First-principles data

[DFT (LDA)] Hf4 Sb4 Ta1 (I4/m) (remark: doubtful: it includes the strain energy of another functional's geometry): mixing enthalpy with respect to I4/m Hf₅Sb₄ and I4/m Ta₅Sb₄ = -43.69 meV atom⁻¹